breaking of the Si-N bond of the SiN_x model cluster SiH(OH)₂-NHSiH₃ by the H₃PO₄/H₃O⁺ pair in water, associative mechanism, 3 additional explicit waters, preformed etchant complex at 1 mol/L / r2SCAN-D4/SMD//B3LYP-D4 (remark: this method missed its lab check) / reactant-complex free energy at 25 °C, referenced to the free reactants 17.8 kJ mol⁻¹ / Gibbs free energy of the first transition state (Si-O bond formation and H transfer) relative to the separated reactants at 25 °C 16.9 kJ mol⁻¹ / Gibbs free energy of the intermediate (adduct) relative to the separated reactants at 25 °C 0.0 kJ mol⁻¹ / ΔG‡(TS2) with respect to the separated reactants for Si–N bond scission at 25 °C 9.2 kJ mol⁻¹ / Gibbs free energy of the product complex relative to the separated reactants at 25 °C -50.3 kJ mol⁻¹
SiH3SiH2 adsorbed on Si-terminated CoSi2(111) precovered with 2.7 Me-amd per nm², 1.49 nm² cell, Me-amd: N,N'-dimethylacetamidinate / rev-vdW-DF2 (remark: the layer rearranges into a higher form than its reference, and a lower one may exist; the layer has a lower arrangement that the search missed) / minimum bond length from adsorbed-species silicon to surface cobalt 2.32 Å / shortest bond from adsorbate Si to surface Si 2.55 Å / longest Si-H bond length in the adsorbate 1.52 Å / d_Si–Si of the adsorbed species 2.37 Å
(1̄11) surface of monoclinic ZrO₂, hydroxylated with 2.3 terminal and 2.3 bridging OH plus 2.3 H₂O per nm², reaction O-H* + MoO2Cl2 → O-MoO2Cl* + HCl (first ligand exchange), 1.33 nm² supercell / r2SCAN+rVV10 (remark: other bonds change too) / length of the newly formed Mo–O bond in the product 1.80 Å
pre-reaction complex of the gas-phase ligand exchange ZrHCl₃ + AlH₃ → ZrH₂Cl₂ + AlH₂Cl, multiplicity = 1 / r2SCAN-D4//ωB97X-D3(BJ) (remark: not checked against measurements) / enthalpy relative to the separated reactants at 298 K -164.2 kJ mol⁻¹